PBEsol ΔSCF on r2SCAN+rVV10 geometries gives an I atom (bonded to Hf; one of 4 alike) of intact adsorbed HfI4 on OH-terminated 4H-SiC(0001) (one OH per surface Si atom) (adsorbate coverage of 1.02 per nm²) (remark: not checked against measurements; an idealized termination) an I 3d5/2 XPS chemical shift referenced to the I atom bonded to Hf in the free HfI4 molecule of -3.02 eV.

rev-vdW-DF2 gives the band of the Si-O stretch of OH bonded to Si (mixed with the bend of OH bonded to Si; motion of the slab's own bonds; 3 modes per cell) at the reacting site before the step O-H* + SiMe2(NMe2)2 → O-SiMe(NMe2)2* + CH4 on α-cristobalite SiO2(101) with 4.9 single silanols per nm² (1.6 nm² cell) (remark: such values missed their lab check in r2SCAN+rVV10) a harmonic band position averaged over modes with intensities as weights of 881 cm^-1.

r2SCAN+rVV10//rev-vdW-DF2 predicts that MoO(OH)Cl2(ads) on Si-terminated MoSi2(112), tetragonal phase (remark: the same calculation in rev-vdW-DF2 missed its lab check) has a formation energy relative to Mo(s), HCl(g), H2O(g) and H2(g) of -4.15 eV.

rev-vdW-DF2 gives Ti in place of one N atom 0.8 Å below the N-terminated ε-TaN(10-11) surface (structural relaxation displaces titanium from the site) a Δz of Ti from the topmost clean-surface atoms (positive outward) of 0.70 Å, a Ti off-centering distance of 1.68 Å, a nearest-neighbor Ti–N distance of 1.97 Å, a partial charge on Ti from Bader analysis of 0.72 e and a maximum host-atom displacement Δr_max of 0.23 Å.

ωB97M-V/SMD//B3LYP-D4 predicts that B–O scission by aqueous F⁻ in borosilicate glass modeled as the BF2–OSi(OH)3 cluster (explicit solvation by 3 further H2O, 1 mol dm⁻³ etchant, by an associative mechanism) (remark: this method missed its lab check; a lower path may exist) has a gas-phase electronic component of the free-energy barrier at 25 °C of 151.7 kJ/mol, a continuum solvation contribution to ΔG‡ at 25 °C of 4.7 kJ/mol, a contribution of the zero-point energy change to the free energy of activation at 25 °C of -13.9 kJ/mol, a thermal enthalpy term ΔH‡_therm of the Gibbs energy of activation at 25 °C of 5.0 kJ/mol and a contribution of the entropy of activation to ΔG‡ at 25 °C (−TΔS‡) of -13.6 kJ/mol.

rev-vdW-DF2 predicts that the bond scission of adsorbed C2H5 that gives C2H4* and H* on copper (111) (remark: not checked against measurements) has an energy change of the surface reaction, each species adsorbed on its own of 0.10 eV.

r2SCAN meta-GGA gives a Ge dangling bond back-bonded to three Ge atoms near the SiO2/Ge(001) interface (0.7 Å into the Ge from interface 1, total charge 0, reaction: Ge• + H2O → Ge-OH + H) (remark: one path at one site in one model; a route with other bond changes is lower; the released atom ends up bonded, not free; an end point may not be fully relaxed; more than one step, with one saddle converged; the path dips below its end; only H's modes are counted; not checked against measurements) a change in forward barrier height due to zero-point energy, for hydrogen of -0.184 eV, a zero-point energy of the transition state minus that of the reactant state, with deuterium of -0.130 eV, a ZPE correction to the reverse activation energy (H) of -0.078 eV, a zero-point shift of the backward barrier, ²H of -0.055 eV, a ΔE_ZPE (reaction, H) of -0.107 eV and a ZPE correction to the reaction energy (D) of -0.075 eV.

LAK on r2SCAN geometries gives a Zn atom (bonded to 4 O; 3.92 Å from the defect) at an O vacancy (charge 0; the missing O was bonded to 1 In, 2 Ga and 1 Zn; nearest metals Ga at 1.5 Å, Zn at 1.7 Å, Ga at 2.4 Å, In at 2.5 Å and In at 3.5 Å) in a-InGaZnO4 (cooling rate 270 K/ps) (remark: such values missed their lab check; a learned potential made the glass) a C_Q(⁶⁷Zn) of -13.3 MHz.

r2SCAN-D4//PBE0-D3(BJ) predicts that the gas-phase reaction BiEtCl2 → BiCl2 + Et (remark: not checked against measurements) has an enthalpy of bond dissociation at 298 K of 179.8 kJ/mol.

ωB97M-V//r2SCAN+rVV10 predicts that a full inhibitor layer of dichlorodimethylsilane (bound by SiMe2Cl2 + H* → SiC2H6Cl* + HCl) on a-Si3N4 slab terminated by NH2 (4.3 nm⁻²) and NH (4.3 nm⁻²) (surface cell area 1.16 nm², 2.6 molecules nm⁻²) (remark: r2SCAN+rVV10 missed its lab check on layers' densities and losses; one patch of a glass that a learned potential made; the slab has a lower form) has an average reaction energy per molecule of -0.13 eV and a reaction energy of putting back the most weakly held molecule of 0.01 eV.

r2SCAN+rVV10 gives InEt3 adsorbed on hydroxylated β-Ga2O3(010), with 5.8 terminal OH and 5.8 bridging OH per nm² (non-dissociative adsorption, θ = 0.73 nm⁻²) a surface deformation energy of 0.16 eV, an adsorbate distortion energy of 0.11 eV, an interaction energy of adsorbate and substrate frozen in their adsorbed geometries of -1.60 eV and a dispersion component of the adsorption energy from the nonlocal correlation functional of -0.59 eV.

B2GP-PLYP-D3(BJ)//ωB97X-D3(BJ) predicts that gaseous ZnCl(iPr-amd) (name: chloro(N,N'-diisopropylacetamidinato)zinc) (remark: not checked against measurements) has an ionisation energy (vertical) of 7.88 eV, an adiabatic ionization energy of 7.66 eV, an adiabatic electron affinity (EA_a) of 0.11 eV and a first VDE of the corresponding monoanion of 1.37 eV.